## Si dangling bond (backed by three O) with added H near the interface of SiO2 on Si(001) (model 4), 3.8 Å into the amorphous SiO2 from interface 1
r2SCAN results
remark: one site in one model; a lower structure may be missing; the same calculation in HSE06 missed its lab check
energy released on binding a free H atom, with the defect in charge state 0 both before and after: 4.27 eV
H detachment energy to a free atom (electron chemical potential at the Si valence band top, positive if bound): 3.42 eV
E_bind (isolated H atom reference, EF = EV + Eg/2 of Si, > 0 if bound): 3.80 eV
binding energy relative to an isolated H atom with the Fermi level at the Si conduction band minimum (positive = bound): 4.18 eV